DFT results

formula; space group; functional; remark; result
tetragonal Cu2AuInTiSe4; P-42m; HSE06; -; atomic volume 25.6 Å^3/atom
CsKCu2C4; P4/mmm; PBEsol; -; calculated smallest valence-to-conduction band gap at the same k-point 1.708 eV
HfTiVSe6; Cm; rev-vdW-DF2; -; magnetic moment per atom 0.13 Bohr magnetons per atom
orthorhombic PuIn2; Cmmm; HSE06; not the ground state; calculated VBM–CBM gap 0.00 eV